Task: estimate the r2SCAN ΔSCF on r2SCAN+rVV10 geometries result for a surface O atom (bonded to 2 Zn, and to Si of the adsorbate; 0.2 Å above the adsorbate-free surface's top heavy atom) beside reacted SiH2I2 (split into H2ISi (on O and Zn) and I (on Zn)) on bare wurtzite ZnO(10-10) (coverage 0.75 per nm²) (remark: its lab check passed, but had no case like this; other products may be lower).
Answer: O 1s core ionization energy (relative to the vacuum level of the surface with no adsorbate, calibrated using one experimental peak) 536.57 eV, O 1s relative binding energy (substrate line set to zero) 1.11 eV, initial-state contribution to the substrate-referenced oxygen 1s binding-energy shift 0.49 eV and core-hole screening contribution to the O 1s BE shift relative to the substrate signal 0.62 eV

Task: estimate the r2SCAN ΔSCF on r2SCAN+rVV10 geometries result for a surface O atom (bonded to 2 Hf, and to Zr of the adsorbate; 0.7 Å below the adsorbate-free surface's top heavy atom) beside the adsorbed product of the step O-H* + O-Zr(C5H5)(NMe2)2* → (O)2Zr(C5H5)(NMe2)* + HNMe2 (earlier: ZrCp(NMe2)3 binds at O-H and loses NMe2 as HNMe2) on hydroxylated (-111) face of monoclinic-phase HfO2 bearing 2.3 terminal and 2.3 bridging OH groups per square nanometer (θ = 0.76 nm⁻²) (remark: its lab check passed, but had no case like this; the product may have lower forms).
Answer: O 1s core ionization energy (relative to the vacuum level of the surface with no adsorbate, calibrated using one experimental peak) 534.71 eV, O 1s relative binding energy (substrate line set to zero) -0.49 eV, initial-state contribution to the substrate-referenced oxygen 1s binding-energy shift -0.52 eV and core-hole screening contribution to the O 1s BE shift relative to the substrate signal 0.03 eV

Q: What does PBEsol ΔSCF on r2SCAN+rVV10 geometries give for an O atom (in CH3AlClO3; bonded to C and O; accepting an H bond from O) of the adsorbed product of the step O-AlMeCl* + O3 → O-AlCl(OOOMe)* (earlier: AlMe2Cl monomer binds at O-H and loses Me as CH4) on hydroxylated α-Al2O3(0001) surface with 15.3 bridging OH groups per nm² (θ = 0.73 nm⁻²) (remark: its lab check passed, but had no case like this; the product may have lower forms; less sure, as electrons probably drifted into a level that the hole pulls down)?
A: The O 1s core ionization energy (relative to the vacuum level of the surface with no adsorbate, calibrated using one experimental peak) is 537.47 eV and the O 1s relative binding energy (substrate line set to zero) is 3.13 eV.

Task: estimate the r2SCAN ΔSCF on r2SCAN+rVV10 geometries result for a surface O atom (bonded to 2 Ru, and to Si of the adsorbate; 0.6 Å above the adsorbate-free surface's top heavy atom) beside reacted SiMeCl3 (split into CH3ClSi (on O and Ru) and 2 × Cl (on Ru)) on Ru(0001)-(2×2) with 0.25 ML of O in hcp sites (θ = 0.99 nm⁻²) (remark: its lab check passed, but had no case like this; other products may be lower).
Answer: O 1s binding energy (referenced to the Fermi level, calibrated to one measured line) 529.90 eV

Q: What does r2SCAN ΔSCF on r2SCAN+rVV10 geometries give for a surface O atom (bonded to H and Si, and to Nb of the adsorbate; 3.3 Å below the adsorbate-free surface's top heavy atom) beside intact adsorbed NbCl5 on silylated SiO2 (α-cristobalite, (101) face) with 2.4 –OSi(CH₃)₃ and 2.4 residual OH per nm² (θ = 0.61 nm⁻²) (remark: its lab check passed, but had no case like this; one of several forms of this termination)?
A: The O 1s core ionization energy (relative to the vacuum level of the surface with no adsorbate, calibrated using one experimental peak) is 538.65 eV, the O 1s relative binding energy (substrate line set to zero) is 1.38 eV, the initial-state contribution to the substrate-referenced oxygen 1s binding-energy shift is 1.48 eV and the core-hole screening contribution to the O 1s BE shift relative to the substrate signal is -0.10 eV.

Task: estimate the HSE06 ΔSCF on r2SCAN+rVV10 geometries result for an O atom (in C5H2F6O2; bonded to C, and to Si of the surface; accepting an H bond from O) of reacted hexafluoroacetylacetone (enol) (inserted into a surface Ge-Si bond) on dimer-reconstructed Si0.5Ge0.5(100) bearing OH on Si and H on Ge in all dimers, in an alternating left-right pattern along the row (θ = 0.82 nm⁻²) (remark: its lab check passed, but had no case like this; one random arrangement of the alloy; other products may be lower).
Answer: O 1s core ionization energy (relative to the vacuum level of the surface with no adsorbate, calibrated using one experimental peak) 536.64 eV

Task: estimate the PBEsol ΔSCF on r2SCAN+rVV10 geometries result for a surface O atom (bonded to H and Sn, and to Ga of the adsorbate; donating an H bond to O; 0.1 Å above the adsorbate-free surface's top heavy atom) beside the adsorbed product of the step O-GaMe2* + H2O → O-GaMe(OH)* + CH4 (earlier: GaMe3 binds at O-H and loses Me as CH4) on SnO2(110) (rutile), hydroxylated, with 4.7 terminal OH/nm² and 4.7 bridging OH/nm² (θ = 0.78 nm⁻²) (remark: its lab check passed, but had no case like this; the product may have lower forms).
Answer: O 1s core ionization energy (relative to the vacuum level of the surface with no adsorbate, calibrated using one experimental peak) 537.37 eV and O 1s relative binding energy (substrate line set to zero) 1.43 eV

Q: What does HSE06 ΔSCF on r2SCAN+rVV10 geometries give for an O atom (in ClMoO2; bonded to Mo; one of 2 alike) of the adsorbed product of the step C-H* + MoO2Cl2 → C-MoO2Cl* + HCl on diamond(111), with one H on each top C atom (coverage 1.14 per nm²) (remark: its lab check passed, but had no case like this; the product may have lower forms; less sure, as electrons probably drifted into a level that the hole pulls down)?
A: The O 1s core ionization energy (relative to the vacuum level of the surface with no adsorbate, calibrated using one experimental peak) is 535.11 eV.

Task: estimate the HSE06 ΔSCF on r2SCAN+rVV10 geometries result for a surface O atom (bonded to H and 2 Zr; donating an H bond to O; 0.3 Å below the adsorbate-free surface's top heavy atom) beside intact adsorbed SiMe3(OEt) on ZrO2(-111) (monoclinic, hydroxylated, bridging OH at 4.5 nm⁻²) (θ = 0.75 nm⁻²) (remark: its lab check passed, but had no case like this; a bond of the surface opens).
Answer: O 1s core ionization energy (relative to the vacuum level of the surface with no adsorbate, calibrated using one experimental peak) 535.51 eV and O 1s relative binding energy (substrate line set to zero) 0.88 eV

Q: What does PBEsol ΔSCF on r2SCAN+rVV10 geometries give for a surface O atom (bonded to 4 La; 0.8 Å below the adsorbate-free surface's top heavy atom) beside intact adsorbed HfCl4 on clean (0001) surface of hexagonal La2O3 (θ = 0.83 nm⁻²) (remark: its lab check passed, but had no case like this; a little less sure, as it converged slowly)?
A: The O 1s core ionization energy (relative to the vacuum level of the surface with no adsorbate, calibrated using one experimental peak) is 533.32 eV.

Task: estimate the PBEsol ΔSCF on r2SCAN+rVV10 geometries result for a surface O atom (bonded to H and Pt; 0.9 Å above the adsorbate-free surface's top heavy atom) beside the adsorbed product of the step Pt(MeCp)Me3 → C9H15Pt* + H* (Pt(MeCp)Me3 dissociates at a C-H bond of the ring's methyl) on Pt(111), with a quarter layer of O in fcc hollows (2×2) (coverage 0.94 per nm²) (remark: its lab check passed, but had no case like this; the program warned about the relaxation's electronic state; the product may have lower forms).
Answer: O 1s binding energy (referenced to the Fermi level, calibrated to one measured line) 529.71 eV

Task: estimate the LAK ΔSCF on r2SCAN geometries result for an O atom (bonded to 2 Si at 1.62 to 1.65 Å with an angle of 141°; 1.9 Å from the defect's centre; 3.3 Å into the amorphous SiO2 from the electrode's outer plane) at an O vacancy (1.7 Å into the amorphous SiO2 from the electrode's outer plane) in a stack of amorphous SiO2 layer between (110)-oriented tungsten electrodes with an additional 1.8 oxygen atoms per square nanometre (remark: atoms' shifts narrowly missed their lab check; one small model of the interface; the stack has a lower, rebuilt form; the oxide's binding energies are probably too high).
Answer: O 1s BE (vs. EF, calibrated to one measured line) 531.99 eV